| Compound | Case | Theory | Remark | Electron affinity (EA) [eV] |
|---|---|---|---|---|
| WMoSe4 | sheet, -1.6% biaxial strain in its plane | optB86b-vdW | - | 3.86 |
| Pb2SSe | sheet, -2% uniaxial strain in its plane, at right angles to a shortest lattice vector | PBE | doubtful | 3.06 |
| BeSiCS | sheet | PBE | doubtful | 4.46 |
| Ge₂SSe | 2D form, biaxially strained in plane by +2% | HSE06@PBE | - | 3.19 |
| WMoO₆ | 2D form, biaxially strained in plane by -0.75% | LDA | doubtful | 7.65 |
| PbSnCl₄ | 2D form, uniaxial Δa/a0 = +1%, with a the shortest lattice vector | PBEsol | - | 4.35 |
| GaSe (gallium selenide) | 2D form | r2SCAN+D3(BJ)-ATM | - | 3.49 |
| GeAs₂STe₃ | 2D form, constrained to the GeSb₂STe₃ lattice | LDA | doubtful | 5.36 |
| InTeI | 2D form | r2SCAN+D3(BJ) | - | 4.17 |
| InGaS2 | sheet | PBEsol+D3 | doubtful | 4.55 |
| WMoSe₃Te | 2D form, uniaxial Δa/a0 = -1.5%, with a the shortest lattice vector | PBE | doubtful | 3.92 |
| InS (indium monosulfide) | 2D form | HSE06@PBE | - | 4.14 |